formula; space group; system; functional; result
orthorhombic Mg3Nb2O8 (magnesium niobium oxide); Cmce, orthorhombic; niobium-on-magnesium antisite defect (Nb_Mg), Wyckoff position 4a (0, 0, 0); r²SCAN with HSE06 band edges; "transition level ε(1-/0) measured from the VBM 5.16 eV; transition level ε(1-/0) measured down from the CBM 0.96 eV; transition level ε(2-/1-) measured from the VBM 5.29 eV; transition level ε(2-/1-) measured down from the CBM 0.82 eV; transition level ε(3-/2-) measured from the VBM 5.82 eV; transition level ε(3-/2-) measured down from the CBM 0.29 eV"
rhombohedral SrLa2Ru intermetallic; R3m, rhombohedral; -; DFT-r2SCAN; spin polarisation P(E_F) 21 %
orthorhombic Sr2HgP2 (strontium mercury phosphide); Cmc2_1, orthorhombic; -; r²SCAN+rVV10; "principal EFG component V_zz at the Hg site 17.2 ×10²¹ V/m²; mercury electric field gradient (EFG) asymmetry parameter 0.75; abs(C_Q) for Hg 161 MHz; highest zero-field quadrupole resonance frequency of the Hg nuclei 87.4 MHz"
cubic TaNiIrAl intermetallic; F-43m, cubic; -; DFT-r2SCAN; Θ_CW 165 K